DFT results

Within SevenNet-l3i5 (machine-learned potential), Na2LiN9 (C2/m) is found to have an arithmetic mean of the Voigt and Reuss shear moduli of 8.01 GPa, a Hill-averaged Young's modulus of 22.07 GPa, a maximum zone-centre vibrational frequency of the computational cell of 2215 1/cm, an energy relative to the composition-weighted average of NaN3 and LiN3 in their R-3m forms of 3.725 meV atom⁻¹, a Poisson's ratio (Voigt–Reuss–Hill average) of 0.378 and a longitudinal acoustic velocity (polycrystalline average) of 4.776 km/s.
orthorhombic AsNO (I212121) was studied in DFT-r2SCAN (remark: without LO-TO splitting), where its top zone-centre optical mode equals 991 1/cm.
trigonal ZrSi4C5 (P3m1) was studied in DFT-r2SCAN (remark: doubtful), where its m_h* (harmonic average over directions) equals 0.694 m_e.
MgSiS3 (R-3) was studied in PBEsol+D3(BJ), where its m_h* (harmonic average over directions) equals 0.656 m_e.
Within HISS+SOC, cubic NaCdIrH6 (F-43m) (at p = 7.5 GPa) is found to have a lowest zone-center optical phonon frequency (negative if imaginary) of 100.4 1/cm.
hexagonal BiTeF (P63mc) was studied in SevenNet-l3i5+D3(BJ) (machine-learned potential), where its elastic stiffness c44 equals 3.47 GPa and its Poisson's ratio (Voigt–Reuss–Hill average) equals 0.397.
orthorhombic AgAsS (Pnma) was studied in DFT-r2SCAN, where its cell volume per atom equals 23 Å3/atom.
hexagonal WCo5 (P-62m) (in the CuCo5 lattice) was studied in mBEEF, where its computed energy band gap equals 0.0 eV.